Y3MnO6 [P1] by r2SCAN+U (remark: the magnetic order is undecided) => net spin moment 0.4 Bohr magnetons per atom
CuHgPCl [I4_1/amd] by r2SCAN+rVV10 => heat of formation -0.3 eV/atom
Sb3S4 [P2_1/m] by r2SCAN+rVV10 => V/N 26 Å^3/atom
Na2HfGeO5 [Pna2_1], non-spin-polarized by DFT (r2SCAN) => V/N 14 Å^3/atom